An O atom (bonded to C; one of 5 alike) of intact adsorbed Mo(CO)6 on hydroxylated monoclinic ZrO2(-111), with 4.5 bridging OH per nm² (coverage 0.75 per nm²) was studied in r2SCAN+rVV10, where its interatomic distance between bonded O and C atoms equals 1.14 Å and its vertical distance above the highest heavy atom of the adsorbate-free surface equals 5.0 Å.

Within r2SCAN+rVV10, an O atom (in C5HF6O2; bonded to C, and to 3 Mo of the surface; one of 2 alike) of reacted hexafluoroacetylacetone (enol) (split into C5HF6O2 (on Mo) and H (on O)) on Mo(110) with half a monolayer of O adsorbed at three-fold hollows in a (2×1) pattern (areal coverage of 0.89 per square nanometer) (remark: other products may be lower) is found to have an interatomic distance between bonded O and C atoms of 1.35 Å, a shortest O–Mo bond length to the surface of 2.13 Å, a length of the longest bond from oxygen to surface molybdenum of 2.34 Å and a vertical distance above the highest heavy atom of the adsorbate-free surface of 0.4 Å.

Within r2SCAN+rVV10, an O atom (in C5O5W; bonded to C; one of 3 alike) of the adsorbed product of the step W(CO)6 → W(CO)5* + CO* on adsorbate-free W (110) facet (areal coverage of 0.88 per square nanometer) (remark: the product may have lower forms) is found to have an interatomic distance between bonded O and C atoms of 1.14 Å and a vertical distance above the highest heavy atom of the adsorbate-free surface of 3.9 Å.

An O atom (in CHOS; bonded to C) of reacted COS (turned into CHOS (with H from the slab, on Ru)) on ruthenium (0001) bearing a complete H adlayer in the fcc positions (areal coverage of 0.99 per square nanometer) was studied in r2SCAN+rVV10 (remark: other products may be lower), where its interatomic distance between bonded O and C atoms equals 1.18 Å and its vertical distance above the highest heavy atom of the adsorbate-free surface equals 4.1 Å.

An O atom (in C4H10AlO; bonded to C and Al, and to Al of the surface) of reacted AlMe2(OiPr) (split into C4H10AlO (on Al and O) and CH3 (on Al)) on bare α-Al2O3(0001) (coverage 0.73 per nm²) was studied in r2SCAN+rVV10 (remark: other products may be lower), where its interatomic distance between bonded O and C atoms equals 1.45 Å, its interatomic distance between bonded O and Al atoms equals 1.90 Å, its O–Al(surf) bond length equals 1.86 Å and its vertical distance above the highest heavy atom of the adsorbate-free surface equals 1.9 Å.

An O atom (in C2H5O3Zn; bonded to C and O) of the adsorbed product of the step O-ZnEt* + O3 → O-Zn(OOOEt)* (earlier: ZnEt2 binds at O-H and loses Et as C2H6) on hydroxylated wurtzite ZnO(0001) (5.6 bridging OH/nm²) (areal coverage of 0.92 per square nanometer) was studied in r2SCAN+rVV10 (remark: the slab has an unscreened polarization field; the product may have lower forms), where its interatomic distance between bonded O and C atoms equals 1.43 Å, its bonded O–O distance equals 1.47 Å and its vertical distance above the highest heavy atom of the adsorbate-free surface equals 2.5 Å.

An O atom (in C3H6O2; bonded to C, and to Si of the surface) of reacted EtCOOH (turned into C4H9O2 (with CH3 from the slab, on Si)) on trimethylsilylated α-cristobalite SiO₂(101) (2.4 OSiMe3/nm², 2.4 OH/nm²) (areal coverage of 0.61 per square nanometer) was studied in r2SCAN+rVV10 (remark: one of several forms of this termination; other products may be lower), where its interatomic distance between bonded O and C atoms equals 1.42 Å, its O–Si(surf) bond length equals 1.64 Å and its vertical distance above the highest heavy atom of the adsorbate-free surface equals -1.2 Å.

An O atom (in C9H21HfO3; bonded to C and Hf, and to Hf of the surface; one of 2 alike) of the adsorbed product of the step O-H* + Hf(OiPr)4 → O-Hf(OiPr)3* + iPrOH on OH-terminated m-HfO₂(1̄11) (terminal OH: 2.3 nm⁻², bridging OH: 2.3 nm⁻²) (areal coverage of 0.76 per square nanometer) was studied in r2SCAN+rVV10 (remark: the product may have lower forms), where its interatomic distance between bonded O and C atoms equals 1.45 Å, its interatomic distance between bonded O and Hf atoms equals 2.05 Å, its O–Hf(surf) bond length equals 2.25 Å and its vertical distance above the highest heavy atom of the adsorbate-free surface equals 0.4 Å.